DFT results

When a Re atom occupying a Ti lattice site in A15 Ti3Pt (on 1 of 24 sublattice sites) is calculated with PBEsol, the ΔE_sub is -0.17 eV.